Simulation summary

Cl5Li2Lu (space group #87), -2.25% uniaxial deformation along [110], cell otherwise fixed by WC (remark: doubtful) -> mean electron effective mass 1.06 m_e
Ti3SiO8 (space group C2/m) by r2SCAN (remark: doubtful) -> mean electron effective mass 0.96 m_e
ordered W0.5Mo0.5S2, nanosheet by r2SCAN -> mean electron effective mass 0.38 m_e
Ga5N6Y (space group #164) by rSCAN -> mean electron effective mass 0.27 m_e
Ge2S5SbSc (space group #156), under biaxial strain of +1% in the (0001) plane by rev-vdW-DF2 -> mean electron effective mass 0.44 m_e
CaHfO6PbTi (space group #112) by PBEsol+U (remark: doubtful) -> mean electron effective mass 1.26 m_e
LuO3Y (space group #161), +1.5% strain applied along the [11-20] axis by PBE -> mean electron effective mass 0.45 m_e
Sb4O3S3 (space group C2) by PBE+D3 (remark: doubtful) -> mean electron effective mass 0.52 m_e
rock-salt SrS (space group Fm-3m), at 3 GPa by LDA -> mean electron effective mass 0.39 m_e
ordered MoS0.5Se1.5 (space group #31), under biaxial strain of -1.6% in the (001) plane by GFN1-xTB (tight binding) (remark: doubtful: it relaxed to a cell whose proportions differ from the given one's by over 8%) -> mean electron effective mass 0.97 m_e
ordered Al0.75In0.25N (space group #221), under 9 GPa pressure by PBEsol+D3(BJ) -> mean electron effective mass 0.36 m_e
ordered GeS0.25Se0.25Te0.5 (space group #6) by r²SCAN+rVV10 (remark: doubtful) -> mean electron effective mass 0.23 m_e
NbO5Ta (space group #26) by LDA+U -> mean electron effective mass 0.63 m_e
ordered Sc0.25Ga0.25Al0.5N (space group #6), under biaxial strain of +1.5% in the (010) plane by revPBE -> mean electron effective mass 0.31 m_e
N4OSTi4 (space group #8), under +1.12% shear between [001] and [010] by PBEsol -> mean electron effective mass 1.01 m_e
Ba2ZrTiO6 (space group P4/mmm), +1% biaxial strain in the (100) plane by PBEsol (remark: doubtful) -> mean electron effective mass 0.67 m_e
gallium(III) phosphide by RPBE+D3 (remark: doubtful) -> mean electron effective mass 0.11 m_e; vs measured: electron mass 0.35 m_e (298 K)
t-zirconium oxide by mBJ -> mean electron effective mass 0.98 m_e
InGa3Al2P2As4 (space group P1), +1% uniaxial strain along [100] by PBEsol -> mean electron effective mass 0.07 m_e
In2YAlN4 (space group Ama2) by PBEsol (remark: doubtful: it relaxed to a cell whose proportions differ from the given one's by over 8%) -> mean electron effective mass 0.13 m_e
O9Pb3Ti2Zr (space group #65) by LDA -> mean electron effective mass 0.65 m_e
GeN4Si2 (space group #11), under 5 GPa pressure by GFN1-xTB (tight binding) -> mean electron effective mass 1.08 m_e
Sc3InAl2N6 (space group Amm2) by mBJ -> mean electron effective mass 0.45 m_e
BiNaO2 (space group #166), under biaxial strain of +1.5% in the (10-10) plane by PBE -> mean electron effective mass 0.34 m_e
ordered Ge1.5Si1.5N4 (space group #146) by LDA -> mean electron effective mass 0.37 m_e
anti-Ruddlesden-Popper OP2Sr4 (space group #139), (001) biaxial strain, ε∥ = +4.5%, ε⊥ = 0 by PBE (remark: doubtful) -> mean electron effective mass 0.33 m_e
TiSSe (space group P3m1), on the lattice of HfSSe by r²SCAN+D3(BJ) (remark: doubtful) -> mean electron effective mass 1.16 m_e
O6Pb2SnTi (space group #87), under biaxial strain of -0.5% in the (110) plane by LDA (remark: doubtful) -> mean electron effective mass 0.32 m_e
MoSeTe (space group #186) by PBE+D3(BJ) -> mean electron effective mass 0.48 m_e
HfO8Sn3 (space group #21), under biaxial strain of -1.5% in the (001) plane by PBEsol -> mean electron effective mass 0.32 m_e
Ba2O6PbW (space group #87) by RPBE -> mean electron effective mass 0.67 m_e
ordered W0.5Mo0.5Se2 (space group #187), under biaxial strain of +2% in the (0001) plane by PBE+D3(BJ) (remark: doubtful) -> mean electron effective mass 0.57 m_e